Calculated properties

| Crystal | Space group | Case | Functional | (001) out-of-plane strain [%] |
|---|---|---|---|---|
| Sc₂Ni₉Ga | #123 | +1.2% (001) biaxial strain | DFT (PBEsol) | -1.542 |
| BaPbTa₂O₆ | #123 | -1% (001) biaxial strain | DFT (r2SCAN) | 0.636 |